Formula	Case	Functional	Remark	Change in adsorption energy from the clean surface (positive if weaker) [eV]
OOH* on CH2CHCH2-precovered Ru(0001), 2.9 CH2CHCH2 nm⁻²	periodic surface cell of 1.02 square nanometres	optB88-vdW//rev-vdW-DF2	the same calculation in rev-vdW-DF2 missed its lab check on clean surfaces; an adsorbed state may be short-lived; a bond is so stretched that an adsorbate may be little more than its pieces; includes a transfer of charge that depends on the cell, and is probably overstated	0.33